Na3Cr4F12 in R-3 by r²SCAN+U -> net moment 0.8 μB/atom
Ac<sub>3</sub>NpRb<sub>3</sub>Se<sub>8</sub> in R-3m, #166 by r²SCAN+rVV10 -> net moment 0.0 μB/atom